B$_2$CN$_2$ (space group Cm) / r2SCAN+rVV10 with independent particles and HSE06's gap / ion-clamped dielectric constant within the independent-particle approximation (IPA) 5.26 / polarization-dependent absorption edge shift 1.94 eV / maximum theoretical power conversion efficiency (PCE) of a solar absorber layer 500 nm thick 19.0 % / α at λ = 589 nm 0.00 per μm
NaSn (space group Cmcm) / r2SCAN / net spin moment 0.00 μ_B/atom
Bi$_2$Ge$_2$TeSe$_4$ (space group P$\bar{3}$m1) / r2SCAN+rVV10 / ΔE$_f$ -0.28 eV per atom
cubic perovskite KZnF$_3$ / r2SCAN+rVV10 / mass per unit volume 4.10 g/cm3 / decomposition energy (negative if stable) -25 meV per atom / cohesive energy 3.93 eV per atom [measured: density 4.024 g/cm³ (cubic perovskite, 295 K, X-ray density)]
AgLuS$_2$ (space group I4$_1$md) / r2SCAN+rVV10 / ΔE$_f$ -1.50 eV per atom
In$_2$TiS$_2$ (space group P$\bar{3}$m1) / r2SCAN+rVV10 / photon-energy span of the hyperbolic band 0.37 eV / chroma in the L*a*b* color space 5 / L* value 85 / CIELAB red–green component -2 / CIE 1976 colour parameter b* 4 / lowest principal plasma energy 3.91 eV
RbSe (space group P$\bar{6}$2m) / HSE06 / theoretical min. direct gap 2.19 eV
La$_4$As$_3$ (space group I$\bar{4}$3d) / r2SCAN / mass per unit volume 6.60 g/cm3 / decomposition energy (negative if stable) 40 meV per atom / cohesive energy 5.01 eV per atom / DOS(E$_F$) 1.10 per eV per atom
NaSmSe$_2$ (space group R$\bar{3}$m) / r2SCAN+rVV10 / largest principal effective mass of holes 1.09 m_e / valence-band DOS effective mass 2.30 m_e / vertical energy spacing from the valence band edge to the next band below 0.00 eV / minimum VB1–VB2 splitting over states near the VBM 0.00 eV
CeTh2O4S2 (space group I4/mmm) / r2SCAN / ΔE$_f$ -3.48 eV per atom
B1 InSe / PBEsol / Allen–Dynes logarithmic average frequency 8.8 meV / London magnetic penetration depth of the defect-free crystal 43 nm / superconducting coherence length in the clean limit 67 nm / Fermi-surface variation of the superconducting energy gap Δ 22 % / λ × mean-squared phonon energy 123 meV²
TlTaBr5Cl3 (space group P-1) / r2SCAN, of the electrons alone, at long wavelengths / n$_{max}$ − n$_{min}$ 0.476 / n 2.166